Computed values

GaAlN2 (P3m1)
functional: DFT-HSE06
computed E_g^dir: 4.24 eV
computed electronic band gap E_g with SOC included: 4.23 eV
calculated density: 4.76 g/cm3
signed distance to the hull of all other phases (positive above): 8 meV atom⁻¹

CdBe4Te5 (P-4m2)
functional: DFT-HSE06
computed E_g^dir: 2.30 eV

YScO4H2 (R-3m)
functional: DFT-r2SCAN
computed E_g^dir: 4.71 eV

Ca(OH)Br (P63mc)
functional: DFT-HSE06
computed E_g^dir: 5.87 eV
computed electronic band gap E_g with SOC included: 5.69 eV

Sr3Al2Si3O12 (Ia-3d)
functional: DFT-HSE06
computed E_g^dir: 6.40 eV
computed electronic band gap E_g with SOC included: 6.40 eV

BaCdS2 (R-3m)
functional: HSE06+D3
computed E_g^dir: 3.18 eV
calculated density: 5.30 g/cm3
signed distance to the hull of all other phases (positive above): 116 meV atom⁻¹

3R-AgRhO2
functional: SCAN
computed E_g^dir: 1.33 eV

ZnAlON (Pmm2)
functional: DFT-r2SCAN
computed E_g^dir: 1.62 eV

Al2Si4O10(O2) (P-1)
functional: DFT-HSE06
computed E_g^dir: 5.73 eV

Be2Ge3O8 (C2/m)
functional: DFT-HSE06
computed E_g^dir: 4.86 eV

Tl4SnTe3 (I4/mcm)
functional: DFT-HSE06
computed E_g^dir: 0.22 eV

Heusler Ru2ZrSn
functional: DFT-HSE06
computed E_g^dir: 0.53 eV

Sc2PdB3C3Bi (P-6)
functional: DFT-HSE06
computed E_g^dir: 0.25 eV

rhodium sesquioxide(II)
functional: DFT-HSE06
computed E_g^dir: 2.54 eV
computed electronic band gap E_g with SOC included: 2.54 eV
measured: Rh2O3 (I, R-3c): band gap 1.4 eV; Rh2O3 (III, Pbca): band gap 1.2 eV

CaPb2SnTe4 (R-3m)
functional: DFT-HSE06
computed E_g^dir: 1.14 eV
calculated density: 6.69 g/cm3
signed distance to the hull of all other phases (positive above): 18 meV atom⁻¹

K2CdSiSe4 (Pca21)
functional: DFT-HSE06
computed E_g^dir: 3.02 eV

CdGaSbS (Pmn21)
functional: DFT-HSE06
computed E_g^dir: 0.96 eV

Si4BC4P (R3m)
functional: DFT-HSE06
computed E_g^dir: 3.24 eV

RbCrVO3F3 (Pnma)
functional: r2SCAN+U
computed E_g^dir: 1.82 eV

gamma′-gallium(II) selenide
functional: DFT-HSE06
computed E_g^dir: 1.70 eV
computed electronic band gap E_g with SOC included: 1.67 eV
measured: GaSe (phase not stated): band gap 2.05 eV (298 K); GaSe (ε, P-6m2): smallest direct gap 2.13 eV (single crystal, 4.2 K, magneto-optical absorption)

Li2Zn2InGaP4 (P-4m2)
functional: DFT-HSE06
computed E_g^dir: 1.68 eV
calculated density: 4.05 g/cm3
signed distance to the hull of all other phases (positive above): 21 meV atom⁻¹

LiNiF3 (R-3c)
functional: DFT-r2SCAN
computed E_g^dir: 3.43 eV

CdSbAs (Pna21)
functional: DFT-HSE06
computed E_g^dir: 1.24 eV

VCoSi (F-43m)
functional: DFT-HSE06
computed E_g^dir: 2.00 eV